{"compound": "the first transition state in the aqueous cleavage of the Si-O bond of Si(OH)3-OSiF3 (a cluster model of SiO2) by HF with H3O⁺", "system": "3 further explicit waters, etchant at 1 mol/L, its parts already together, associative path; at this point: Si-F forms and H transfer", "method": "B3LYP-D4/C-PCM", "r(Si–O_leaving) [Å]": 1.673, "imaginary-mode frequency ν_i (magnitude) [cm^-1]": 193, "Si-F distance (forming bond) [Å]": 2.245, "angle between the forming bond and the leaving-group bond [°]": 179}